1. RhVO4 (P21/c): r2SCAN meta-GGA density 5.98 g/cm3, decomposition energy (negative if stable) -21 meV per atom, cohesion energy 5.41 eV atom⁻¹
2. CrReO4 (I41md): r²SCAN+U density 7.98 g/cm3, DOS(EF) 0.151 per eV per atom
3. ordered Rb0.4Na0.6N3 (#2): r2SCAN meta-GGA density 2.20 g/cm3, decomposition energy (negative if stable) 22 meV per atom, cohesion energy 3.96 eV atom⁻¹
4. TlBiO2 (#82): r²SCAN+rVV10 density 9.64 g/cm3, decomposition energy (negative if stable) -14 meV per atom, cohesion energy 3.76 eV atom⁻¹
5. K3Co3GeO8 (P-4): r²SCAN+U density 3.44 g/cm3
6. plumboselite (Pb3O2(SeO3)) (Cmc21): r²SCAN+rVV10 density 8.08 g/cm3, decomposition energy (negative if stable) -19 meV per atom, cohesion energy 4.15 eV atom⁻¹ [observed: density = 8.007 g/cm³ (orthorhombic, single crystal, calculated from X-ray cell)]
7. CoVReO7 (Cmc21): r²SCAN+U density 3.66 g/cm3, decomposition energy (negative if stable) 85 meV per atom
8. ThVB4 (Cmmm): GGA-PBE density 8.25 g/cm3, decomposition energy (negative if stable) 1 meV per atom, cohesion energy 6.78 eV atom⁻¹, DOS(EF) 0.22 per eV per atom
9. SrAuGe3 (#107): GGA-PBE density 7.45 g/cm3, decomposition energy (negative if stable) 8 meV per atom, cohesion energy 3.58 eV atom⁻¹, DOS(EF) 0.31 per eV per atom
10. silver chromium diselenide (AgCrSe2) (#186): BEEF-vdW density 5.94 g/cm3
11. TiNiGa (#189): r2SCAN meta-GGA density 7.17 g/cm3, decomposition energy (negative if stable) -35 meV per atom, cohesion energy 4.64 eV atom⁻¹, DOS(EF) 0.53 per eV per atom
12. Tc2N (#194): GGA-PBEsol density 10.60 g/cm3, DOS(EF) 0.47 per eV per atom
13. CoThI6 (#146): r²SCAN+U+rVV10 density 5.45 g/cm3, decomposition energy (negative if stable) 33 meV per atom
14. double perovskite Ba2MnMoO6: r²SCAN+U density 6.28 g/cm3, decomposition energy (negative if stable) -38 meV per atom
15. RbVMoF6 (Pmmm): r²SCAN+U+rVV10 density 4.04 g/cm3, decomposition energy (negative if stable) 51 meV per atom
16. Sr2BN2(N3) (#123): r2SCAN meta-GGA density 3.33 g/cm3, decomposition energy (negative if stable) 102 meV per atom, cohesion energy 4.96 eV atom⁻¹
17. CeRu2B2 (#70): r2SCAN meta-GGA density 8.25 g/cm3, decomposition energy (negative if stable) -26 meV per atom, cohesion energy 6.39 eV atom⁻¹, DOS(EF) 0.97 per eV per atom
18. Ti7In2B10 (#187): GGA-PBE density 5.40 g/cm3, decomposition energy (negative if stable) 4 meV per atom, cohesion energy 6.37 eV atom⁻¹, DOS(EF) 0.25 per eV per atom
19. Ca2CuO3 (Immm): r2SCAN meta-GGA density 4.28 g/cm3, cohesion energy 5.18 eV atom⁻¹ [observed: density = 4.28 g/cm³ (single crystal, directly measured density)]
20. KOsO3 (#148): r²SCAN+rVV10 density 6.30 g/cm3, cohesion energy 5.04 eV atom⁻¹
21. Cs2Sn4Se9 (#5): r2SCAN meta-GGA density 4.65 g/cm3, decomposition energy (negative if stable) 35 meV per atom, cohesion energy 3.15 eV atom⁻¹
22. Lu3Fe2Si3 (#63): r2SCAN meta-GGA density 8.59 g/cm3, decomposition energy (negative if stable) 3 meV per atom, cohesion energy 5.19 eV atom⁻¹, DOS(EF) 0.33 per eV per atom
23. GdCoO2 (#166): GGA-PBE density 6.29 g/cm3, decomposition energy (negative if stable) 258 meV per atom, cohesion energy 5.87 eV atom⁻¹
24. La2Ir5B4 (#69): r2SCAN meta-GGA density 13.37 g/cm3, decomposition energy (negative if stable) -15 meV per atom, cohesion energy 7.01 eV atom⁻¹, DOS(EF) 0.26 per eV per atom
25. PtGa2Br8 (#12): r²SCAN+rVV10 density 4.72 g/cm3, cohesion energy 2.91 eV atom⁻¹
26. LiRhIn2 (Fm-3m): r2SCAN meta-GGA density 8.35 g/cm3, decomposition energy (negative if stable) -20 meV per atom, cohesion energy 3.45 eV atom⁻¹, DOS(EF) 0.35 per eV per atom
27. calcite-type vanadium borate: r2SCAN meta-GGA density 4.07 g/cm3, decomposition energy (negative if stable) -13 meV per atom, cohesion energy 6.52 eV atom⁻¹
28. LaPdSi (#129): r2SCAN meta-GGA density 6.89 g/cm3, decomposition energy (negative if stable) 161 meV per atom, cohesion energy 5.07 eV atom⁻¹, DOS(EF) 0.93 per eV per atom
29. CsTaSe3 (#36): r²SCAN+rVV10 density 6.05 g/cm3, decomposition energy (negative if stable) -38 meV per atom, cohesion energy 4.62 eV atom⁻¹
30. GaAlO3 (#161): r2SCAN meta-GGA density 5.32 g/cm3, decomposition energy (negative if stable) 14 meV per atom, cohesion energy 5.67 eV atom⁻¹
31. LuSeCl (#14): GGA-PBE density 6.21 g/cm3, decomposition energy (negative if stable) 88 meV per atom, cohesion energy 4.67 eV atom⁻¹
32. GdTa5Os4 (#83): r2SCAN meta-GGA density 17.76 g/cm3, cohesion energy 7.91 eV atom⁻¹, DOS(EF) 0.27 per eV per atom